Calculations on a sheet of Ga4SeS5 (on the lattice of Sc4SeS5) with DFT-PBE (remark: doubtful) yield an electron affinity χ of 3.82 eV.